At the r2SCAN+rVV10 level, a Se vacancy with added NH near the interface of amorphous HfO2 on monolayer WSe2 (1.6 Å from interface 1, on the WSe2 monolayer side) (remark: one site in one model; a metastable level in HSE06; the passivant doesn't stay bonded at the defect; the same calculation in HSE06 missed its lab check) shows a (-1/-2) charge transition level above the VBM of monolayer WSe2 of 1.22 eV.